Calculated properties

When Sc3C2Ge (space group P6_3/mmc) is calculated with r2SCAN, the cell volume per atom is 15.5 Å³ per atom.
We ran r2SCAN on Pb2Y2ZnW2O12 (space group R-3) and found that its cell volume per atom is 12.7 Å³ per atom.
We ran PBEsol on V2WN3 (space group P3) (+1% equibiaxial strain in (0001)) and found that its cell volume per atom is 9.8 Å³ per atom.
We ran PET-OMat-S (machine-learned potential) on Cu3Si (space group Fm-3m) and found that its cell volume per atom is 12.0 Å³ per atom.